ordered In0.5Al0.5Sb (P-4m2), +1.6% biaxial strain in the (001) plane | r²SCAN | mean atomic volume: 33 Å^3/atom
BiN2F5 (Immm) | r2SCAN+D3(BJ) | mean atomic volume: 18 Å^3/atom
Hg3SbS4 (P-43m) | PBEsol | mean atomic volume: 27 Å^3/atom
LiCa2AgI6 (R3) | r²SCAN | mean atomic volume: 36 Å^3/atom
Zr3PtRh2Zn3 (P-62m) | LDA | mean atomic volume: 16 Å^3/atom
Cd2HgZn3Se6 (P3m1) | r²SCAN | mean atomic volume: 26 Å^3/atom
SnGe (Pmma), at 2 GPa | PBEsol | mean atomic volume: 28 Å^3/atom
ordered Ga0.4Al0.6As (I-4m2) | PET-MAD-S 1.6 (machine-learned potential) | mean atomic volume: 23 Å^3/atom